| crystal | space group | case | theory | remark | density of states N(E) averaged over approximately EF ± 0.2 eV [states/eV per atom] |
|---|---|---|---|---|---|
| In2PbP2 | Cmcm, orthorhombic | -1.6% uniaxial strain along [100] | PBEsol | doubtful: the k-mesh, or the interpolation on it, may be too coarse | 0.281 |